We ran r2SCAN+D3(BJ) on rhombohedral VSeS [R-3m] (remark: doubtful: a missing or small moment may come from starting with too little spin, or none) and found that its density of states within about 0.2 eV of the Fermi energy is 0.795 states/eV per atom.

We ran r2SCAN on monoclinic Bi<sub>3</sub>As<sub>5</sub>Te<sub>6</sub> [Pm] ((001)-plane biaxial strain: +2%, cell clamped out of plane) and found that its average distance from each atom to its closest neighbor is 2.783 Å, its shortest bond length from Bi to its first coordination sphere is 2.810 Å and its maximum first-shell bond length around bismuth is 3.278 Å.